tetragonal Mo5Ge3 (space group I4/mcm), treated as non-magnetic
functional: r²SCAN
mean atomic volume: 15.0 Å3/atom

trigonal NdBiPtO6 (space group P321), treated as non-magnetic
functional: r2SCAN+rVV10
ΔE_f: -1.71 eV per atom

monoclinic CoSc2VN4 (space group P2_1/c)
functional: r²SCAN
DOS at E_F: 0.02 per eV per atom

triclinic MgAl2TeSe3 (space group P1)
functional: r2SCAN+rVV10
bulk modulus K: 38 GPa

monoclinic SrSnO (space group P2_1/m)
functional: r²SCAN
ΔE_f: -1.92 eV per atom

monoclinic Ca3Mn2Si4O14 (space group C2/c)
functional: r2SCAN+U
remark: the magnetic order is undecided
largest site-resolved magnetic moment: 3.33 μ_B
magnetization: 0.34 T
lowest energy among non-FM spin configurations, referenced to FM: 0.0 meV per magnetic atom

monoclinic Cu8Bi (space group C2/m)
functional: r²SCAN
mean atomic volume: 13.9 Å3/atom

hexagonal Nb3Mn3ZnSi2 (space group P-6)
functional: r²SCAN
G: 92 GPa
tensile modulus: 231 GPa